| Compound | Space group | Case | Functional | Remark | Result |
|---|---|---|---|---|---|
| gaseous MoCl2(PMe3)2 | - | name: dichlorobis(trimethylphosphine)molybdenum | binary-encounter-Bethe (BEB) theory on G0W0 levels//ωB97X-D3(BJ) | not checked against measurements; a ground state's spin is unsure | maximum of the total ionization cross section σ<sub>ion</sub>(E) for electron collisions 42.9 Å²; electron energy at the ionization cross section maximum 65 eV |
| monoclinic ZrO2 | P21/c | C on O's site next to Hf on Zr's site, charge +1, spin 1/2, on the O site with 3 Zr at a mean 2.09 Å, about C1 symmetry, nucleus: O with 3 Zr at 2.05 to 2.15 Å, 2.75 Å from the atom with the most spin | DD-PBE0 on HSE06 geometries | - | ¹⁷O hyperfine coupling (A<sub>xx</sub> + A<sub>yy</sub> + A<sub>zz</sub>)/3 -6.76 MHz; anisotropic part b of the ¹⁷O hyperfine interaction (A∥ = a<sub>iso</sub> + 2b) -3.85 MHz; ∫(ρ↑ − ρ↓) dV over the atom's Voronoi cell 0.030 electrons |